First-principles data

crystal & space group & case & method & result \\
\hline
LiInI4O12 & - & sheet & HSE06 & computed widest band gap in the vicinity of the Fermi level 4.683 eV; computed HOMO-LUMO gap 4.683 eV \\
tetragonal RhYBC & P4/nmm, tetragonal & O_{C}, 1 in 8 & TM & average DOS within approximately ±0.4 eV of the Fermi level 0.356 states/eV per atom \\